compound & case & functional & remark & result \\
\hline
isolated neutral Lu–Pb diatomic system & most stable electronic state found, E = 0 for the dissociated atoms & scalar-relativistic r2SCAN & not checked against measurements & pair potential V(r) at r = 0.45 Å 7710.9 eV; pair potential V(r) at r = 0.5 Å 5405.8 eV; pair potential V(r) at r = 0.6 Å 2760.7 eV; pair potential V(r) at r = 0.7 Å 1526.6 eV; pair potential V(r) at r = 0.8 Å 883.2 eV; pair potential V(r) at r = 0.9 Å 529.9 eV \\
an isolated pair of neutral La and Re atoms & lowest electronic state found, relative to the separate atoms & scalar-relativistic LDA & not checked against measurements; lacks spin-orbit coupling, which matters here & pair potential V(r) at r = 1.8 Å -1.048 eV; pair potential V(r) at r = 2 Å -4.769 eV; pair potential V(r) at r = 2.2 Å -5.716 eV \\
isolated neutral Os–Tl diatomic system & most stable electronic state found, E = 0 for the dissociated atoms & scalar-relativistic LDA & not checked against measurements; lacks spin-orbit coupling, which matters here & pair potential V(r) at r = 1.2 Å 141.5 eV; pair potential V(r) at r = 1.3 Å 91.52 eV; pair potential V(r) at r = 1.4 Å 59.03 eV; pair potential V(r) at r = 1.5 Å 37.83 eV; pair potential V(r) at r = 1.6 Å 23.87 eV; pair potential V(r) at r = 1.8 Å 8.296 eV \\
isolated neutral Ta–Hg diatomic system & most stable electronic state found, E = 0 for the dissociated atoms & scalar-relativistic PBE0 & not checked against measurements & pair potential V(r) at r = 1 Å 320.3 eV; pair potential V(r) at r = 1.1 Å 201.6 eV \\
isolated neutral La–Pb diatomic system & most stable electronic state found, E = 0 for the dissociated atoms & scalar-relativistic Hartree-Fock & not checked against measurements; lacks spin-orbit coupling, which matters here & pair potential V(r) at r = 2 Å 10.05 eV; pair potential V(r) at r = 2.2 Å 4.610 eV; pair potential V(r) at r = 2.4 Å 1.934 eV; pair potential V(r) at r = 2.6 Å 0.223 eV \\
an isolated pair of neutral Tc and Re atoms & lowest electronic state found, relative to the separate atoms & scalar-relativistic MP2 & not checked against measurements; lacks spin-orbit coupling, which matters here; less sure, as one determinant describes the pair poorly; far from CCSD(T), as second order isn't enough & pair potential V(r) at r = 1.6 Å 1.135 eV \\